HSE06 gives ZnPbRb2F6 in Fm-3m, cubic (7.5 GPa) a theoretical smallest direct gap of 6.192 eV.
HSE06+D3 predicts that CaClI in C2/m, monoclinic (0.5 GPa) has a lowest optical phonon at the zone centre (negative if imaginary) of 43.36 cm⁻¹.